First-principles data

We ran HSE06 on r2SCAN geometries on an O atom (neighbours Ga at 1.86 Å (which has 4 O), Zn at 1.95 Å (4 O), In at 2.09 Å (3 O); 3.37 Å from the defect) at an O vacancy holding one H (charge 0; as H on metal; the missing O was bonded to 2 In and 1 Ga; nearest metals Ga at 1.6 Å, In at 2.3 Å, In at 3.2 Å, Ga at 3.3 Å and In at 3.6 Å) in reduced-density amorphous InGaZnO4 (ρ = 4.75 g cm⁻³) (remark: not checked against measurements; a learned potential made the glass; this form is never the stable one in HSE06) and found that its ¹⁷O isotropic hyperfine coupling constant is -111 MHz, its principal ¹⁷O HFCC (smallest in magnitude) is -98.0 MHz, its ¹⁷O hyperfine tensor eigenvalue of second-largest magnitude is -99.0 MHz and its principal ¹⁷O hyperfine coupling constant of largest magnitude is -137 MHz.